First-principles data

According to DFT (r2SCAN), the hydrogen interstitial (H_i) in trinickel silicide (space group Pm-3m) (lowest-energy site, H coordinated by 6 Ni) has a H LVM energy (lowest of 3 modes, fixed host) of 126 meV, a second-lowest of the three local vibrational mode energies of H (host atoms fixed) of 126 meV and an energy of the highest of the three local vibrational modes of H in a frozen host lattice of 126 meV.
According to PBEsol (partly with r2SCAN force constants) + T-matrix and Boltzmann transport, a vacancy on Ga's site in alpha-Ga2O3 (space group R-3c) (charge -3, no free-carrier scattering, 1e20 defects/cm³, 300 K, relaxation-time approximation) (remark: the same calculation in r2SCAN missed its lab check on dopants that give free carriers; the defect's scattering is probably a little low; the change in the bonds probably reaches beyond the atoms calculated; a lower structure may have been missed; this charge state may not be the stable one) has a phonon frequency f_50 at 50% of the accumulated κph of 2.2 THz and a phonon MFP at 50% thermal conductivity accumulation of 63 nm.
According to hybrid DFT (HSE06), antimony replacing phosphorus (Sb_P) in cubic aluminum phosphide (remark: not converged with the cell's size) has a 0–0 transition energy for electron capture starting from charge state +1 of 2.13 eV, a structural relaxation energy after a defect of charge +1 captures an electron of 0.29 eV, an average phonon energy for electron capture in charge state +1 of 44 meV, a lower limit of the Huang-Rhys parameter for electron capture at q = +1 of 6.7, a classical barrier for electron capture by multiphonon emission at a center of charge +1 of 2.86 eV and a PL peak position for radiative electron capture by the +1 charge state of 1.84 eV.
At the CCSD(T)//ωB97X-D3(BJ) level, the appearance of H⁺ from gaseous Nb(O)H2 under electron impact (co-products: Nb(O)H + 2 e⁻) (remark: not checked against measurements; some of this molecule's thresholds have a large triples correction) shows a thermodynamic energy threshold E_thr at 0 K of 16.52 eV.